According to r²SCAN+U, Fe1 O6 Sn1 Sr2 (Fm-3m, no. 225) has a colour CIELAB (L*) of 34, a colour CIELAB (a*) of -3, a colour CIELAB (b*) of -13 and a colour CIELAB (C*) of 14.